{"compound": "rhombohedral B6BrK3O10", "space_group": "R3m", "method": "B3LYP", "computed band gap [eV]": 6.84}
{"compound": "FeSi-type OsSi", "space_group": "P2_13", "system": "structure from r2SCAN relaxation", "method": "DD-r2SCANH", "remark": "without spin–orbit coupling, which may invert its bands", "computed band gap [eV]": 0.84, "observed": "band gap = 0.34 eV (cubic)"}
{"compound": "rutile O2Sn", "space_group": "P4_2/mnm", "method": "LAK", "computed band gap [eV]": 1.70, "observed": "band gap = 3.6 eV (n-type)"}
{"compound": "orthorhombic F3Y", "space_group": "Pnma", "method": "r2SCAN0", "computed band gap [eV]": 11.64}
{"compound": "marcasite-type P2Ru", "space_group": "Pnnm", "system": "structure from r2SCAN relaxation", "method": "G₀W₀@r2SCAN", "computed band gap [eV]": 1.03, "observed": "optical gap = 0.8 eV (single crystal, 298 K, contains 0.85 wt% Sn from flux, optical absorption edge)"}
{"compound": "rhombohedral AsSe3Tl3", "space_group": "R3m", "method": "HSE06, corrected for spin-orbit coupling", "computed band gap [eV]": 1.33, "observed": "band gap = 1.3 eV"}
{"compound": "orthorhombic BiPS4", "space_group": "Ibca", "system": "structure relaxed with r2SCAN+rVV10", "method": "DD-RSH-CAM with spin-orbit coupling", "computed band gap [eV]": 2.16}
{"compound": "monoclinic InKS2", "space_group": "C2/c", "system": "structure relaxed with r2SCAN+rVV10", "method": "G₀W₀@r2SCAN", "computed band gap [eV]": 3.91}